First-principles data

compound	system	functional	remark	average zirconium Born charge along a [e]	average Born effective charge of Zr along the b axis [e]	mean Born effective charge Z*_cc of Zr [e]	average oxygen Born charge along a [e]	average Born effective charge of O along the b axis [e]	mean Born effective charge Z*_cc of O [e]
B1 MgO in which 2 Mg atoms are replaced by Zr and 4 more by Li, in 16 formula units	most favorable arrangement found, cell and ions relaxed, space group C2/m, referred to pseudo-cubic axes a ≤ b ≤ c	PBEsol on r²SCAN+rVV10 geometries	not checked against measurements	4.66	4.49	4.49	-2.12	-2.10	-2.10